| compound | system | functional | result |
|---|---|---|---|
| GaAs | W in an interstitial position (W_i), q = +2, S = 1, approx. C3v | PBEsol on HSE06 geometries | total spin population on the As atoms 0.59 electrons; total spin population on the Ga atoms 0.23 electrons; total spin population on the W atoms 1.18 electrons |
| 4H-SiC | As-Mg pair (AsSi–MgSi), S = 1 defect in 4H, Q = +1, occupying Si_h and Si_k, ~Cs symmetry | r2SCAN on HSE06 geometries | total spin population on the As atoms 0.00 electrons; total spin population on the C atoms 1.86 electrons; total spin population on the Mg atoms 0.10 electrons; total spin population on the Si atoms 0.04 electrons |